Computed values

Mo2N [R-3m]
functional: PBEsol+DMFT
long-time d-shell moment in the paramagnet (maximum over sites): 0.086 μB
maximum equal-time d-shell moment: 1.742 μB
quasiparticle mass enhancement: 1.130

Al3PAsSb [P3m1]
functional: PBEsol
polycrystalline transverse sound velocity: 3.201 km s⁻¹
elastic Debye temperature θ_D: 367.9 K

LaPdGa2Si [Imm2]
functional: PBEsol
compression modulus: 106 GPa

InAl2SbAs2 [Immm, #71]
functional: HSE06
calculated band gap: 0.00 eV